Formula & System & Method & Shortest Ni-C separation between the reactant's central atom and its leaving ligand [Å] & Longest Ni-C contact to the leaving ligand before dissociation, in the reactant [Å] & Total Wiberg-Mayer bond order to the leaving ligand & q_Bader(leaving ligand) in the reactant [e] & Unrelaxed electronic dissociation energy [kJ/mol] \\
\hline
gas-phase reaction Ni(allyl)(hfac) → Ni(hfac) + allyl & hfac: hexafluoroacetylacetonato & PBE0-D3(BJ) & 1.963 & 1.977 & 1.32 & -0.09 & 296 \\